First-principles data

Within DFT-HSE06, LuIn8As9 in No. 160 (dopants on mutually distant sites) is found to have a computed largest spacing between adjacent energy levels near the Fermi level of 0.814 eV, a computed E_gap (HOMO-LUMO) of 0.814 eV and a binding energy E_b of the defect pair (negative for attraction) of -0.029 eV.